According to SevenNet-0 (machine-learned potential), Hg1 La1 Mg1 Pd2 [F222, No. 22] has a volume of 22 Å³ per atom.